When a H interstitial defect in B1 strontium oxide is calculated with derived from the study of a defect (r2SCAN, against HSE06's band edges), and from the study of self-trapping (r2SCAN, with the carrier's self-interaction removed), the reaction energy for replacement of a hole by a proton is -0.92 eV. When the (310) facet of MgZn2O3 (magnesium zinc oxide) in Cmc2_1, no. 36 is calculated with r2SCAN meta-GGA, the surface energy per unit area is 1.24 J m⁻². When Fe2Co2Al intermetallic in R-3m, no. 166 is calculated with r2SCAN meta-GGA, the largest local moment is 2.84 μB, the magnetization is 1.71 T, the Fermi-level spin polarization magnitude is 24 % and the energy advantage of parallel spin alignment over the best alternative arrangement is 177 meV per magnetic atom. We ran a hydrogen-like model (on r2SCAN's band mass) on interstitial Li in Ba2Si3O8 in P21 (remark: a hydrogen-like estimate) and found that its EC − ED is 0.09 eV and its deepest defect level measured from the nearest band edge is 0.09 eV.